Computed values

* tetragonal NaLaPb2O6 (P4/mmm): DFT (PBEsol) cell volume per atom 14.9 A^3/atom
* CsCl-type PdIn, (111)-plane biaxial strain: -1.5%: WC density of states within about 0.2 eV of the Fermi energy 0.354 states/eV per atom, average Fermi velocity 9.907 10⁵ m/s